Simulation summary

Crystal  Space group  Method  Remark  Energy of mixing ΔE_mix (reference states: MnAu2 and TiAu2, both in space group I4/mmm) [meV/atom]  Hill-averaged Poisson ratio  Aggregate compressional wave velocity V_P [km/s]  Speed of sound (shear waves, polycrystal) [km/s]  Θ_D (elastic) [K]
Ti3MnAu8  Immm  DFT (PBEsol)  doubtful: it relaxed to a cell whose proportions differ from the given one's by over 8%  -2.731  0.366  3.969  1.825  240.9